orthorhombic SrHN (Cmcm, No. 63)
functional: PBEsol
lowest optical phonon at the zone centre (negative if imaginary): 109.0 cm⁻¹

monoclinic VNi$_{5}$ (C2/m, No. 12), +0.5% uniaxial strain along [001]
functional: PBEsol
lowest optical phonon at the zone centre (negative if imaginary): 183.3 cm⁻¹